DFT results

| Formula | Symmetry | Functional | Result |
|---|---|---|---|
| rhombohedral F6HfNi | R-3, No. 148 | r2SCAN+U | shear modulus of elasticity 27 GPa; elastic modulus (E) 50 GPa |
| ilmenite NaBiO3 | R-3 | r2SCAN+rVV10 | energy of the next band above the CBM at the same k-point, relative to the CBM 2.49 eV; smallest separation ΔE_min to the next band for near-edge hole states 0.00 eV; minimum eigenvalue of the hole effective-mass tensor 10.08 m_e; maximum eigenvalue of the hole effective-mass tensor 15.94 m_e; energy separation between the VBM and the opposite-spin valence band edge 0.00 eV; splitting between the top two valence bands at the VBM 0.13 eV |